Within HSE, HgLaSi [#194] is found to have a calculated energy band gap of 0.00 eV.

Within HISS+SOC, LiScS₂ [#156] is found to have an atomic volume of 19.4 Å3/atom.

Al₄N₃P [#8] was studied in GGA-PBEsol, where its B_0 equals 151 GPa.

Within r²SCAN, Ga₉Mo₂Ti [#69] (remark: without LO-TO splitting) is found to have a highest-frequency Γ mode without LO–TO splitting of 287 cm⁻¹.

ordered Ga₀.₅Al₀.₅Te₀.₁₂₅Se₀.₈₇₅ [#156] was studied in rVV10, where its hole effective mass (harmonic mean over directions) equals 0.282 m₀.

AlInCdSe₄ [#82] was studied in BLYP, where its average electron effective mass equals 0.16 m₀.

Within r²SCAN, RhV [#65] (ε_[001] = +0.8%, uniaxial) is found to have an a of 5.726 Å, a b-axis lattice constant of 6.677 Å, a unit-cell edge length c of 2.810 Å, a ρ_calc of 9.511 g cm⁻³, a nearest-neighbor distance averaged over all atoms of 2.480 Å and a shortest V–neighbor distance in the first coordination shell of 2.329 Å.

Within DSH, ordered Mg₀.₅Zn₀.₂₅Cd₀.₂₅O [#82] is found to have a calculated minimum direct band gap of 4.541 eV.

ZnAlPS [R3m] was studied in r²SCAN, where its average electron effective mass equals 0.37 m₀.

Within DFT-LDA, ordered NbSe₁.₅Te₀.₅ [#187] is found to have a D(E) averaged from about 0.4 eV below to about 0.4 eV above E_F of 0.821 states/eV per atom.

Within r²SCAN, NaCN [Pnma] (remark: without LO-TO splitting) is found to have a highest-frequency Γ mode without LO–TO splitting of 2160 cm⁻¹.

AlB2N3 [P3m1] (at 10 GPa) was studied in r²SCAN, where its calculated energy band gap equals 3.62 eV.

Within DFT-LDA, GaNi₂Y [#194] is found to have a calculated energy band gap of 0.00 eV.

PdHf₃ [#123] was studied in r²SCAN, where its atomic volume equals 19.9 Å3/atom.

SrRu2O6 [P-31m] (-1.5% biaxial strain in the (0001) plane) was studied in r²SCAN, where its wavenumber of the lowest-lying optical phonon at the Brillouin zone centre (negative if imaginary) equals 105.8 cm⁻¹.

KGaO2 [P-3m1] was studied in MGGAC (remark: doubtful), where its hole effective mass (harmonic mean over directions) equals 1.355 m₀.